DFT results

- 4H-CSi in P63mc, silicon–fluorine defect pair (Si(C)–F(i)), C_h site, net magnetic moment 0 μB at q = +1 and 1 μB at q = 0, not the lowest-energy form but a metastable one at q = +1: HSE06 + one-dimensional multiphonon theory (remark: one charge is never the lowest (negative U); the carrier changes its orbital on the way; one vibration describes it poorly; from an extrapolated curve; other routes probably dominate; such values missed their lab check badly, and real capture can be far faster) direct multiphonon capture cross-section at 300 K (electron capture at charge +1) 2.8e-15 cm², direct multiphonon capture cross-section at 150 K (electron capture at charge +1) 2.6e-16 cm², direct multiphonon capture cross-section at 450 K (electron capture at charge +1) 6.6e-15 cm², direct multiphonon capture coefficient at 300 K (electron capture at charge +1) 5.5e-08 cm³/s, activation energy of the capture cross-section near 300 K (electron capture at charge +1) 0.07 eV